DFT results

When a Ga atom (bonded to 4 As at 2.44 to 2.49 Å; 2.5 Å from the defect's centre; 6.3 Å into the Al0.25Ga0.75As from the interface) at interstitial H (charge -1; 4.8 Å into the Al0.25Ga0.75As from the interface) in a stack of Al0.25Ga0.75As coherently grown on (001)-oriented GaAs is calculated with HSE06 (remark: one small model of the interface; the alloy is an ordered stand-in), the q_IAO(Ga) in the ground state is 0.11 e.

When a Ga atom (bonded to 4 N at 1.91 to 1.95 Å; 3.8 Å from the defect's centre; 1.0 Å into the GaN from the interface at the Ga face (0001) of GaN) at interstitial H (charge -1; 2.3 Å into the Al0.25Ga0.75N from the interface at the Ga face (0001) of GaN) in a stack of Al0.25Ga0.75N coherently grown on (0001)-oriented GaN is calculated with HSE06 (remark: one small model of the interface; the alloy is an ordered stand-in), the q_IAO(Ga) in the ground state is 0.85 e.

We ran HSE06 on a Ga atom (bonded to 5 O at 1.91 to 2.01 Å; 3.7 Å from the defect's centre; 0.6 Å into the amorphous InGaZnO4 from the interface) at a Ga vacancy with added 2 H (charge -1; 2.3 Å into the amorphous InGaZnO4 from the interface) in a stack of a-Al2O3/a-InGaZnO4 stack (remark: one small model of the interface; includes a wider rearrangement of the stack; an unsure alignment; the passivant doesn't stay bonded at the defect) and found that its q_IAO(Ga) in the ground state is 1.03 e.